DFT results

## isolated Hf adatom at the A step of stepped Cu(111) (square microfacet)
DFT-PBEsol results
remark: the adatom is metastable, as it's lower once it enters or rearranges the surface
step-foot site energy referenced to the terrace: -1.139 eV

## lone Cr adatom at a step of Au(100) whose edge runs along a close-packed row
DFT-PBEsol results
step-foot site energy referenced to the terrace: -0.306 eV

## a single Ag adatom at an A step (with a square microfacet) of Pd(111)
RPBE results
remark: the slab's magnetism may be an artefact
step-foot site energy referenced to the terrace: -0.471 eV

## isolated Al adatom at the A step of stepped Rh(111) (square microfacet)
DFT-PBEsol results
step-foot site energy referenced to the terrace: -1.200 eV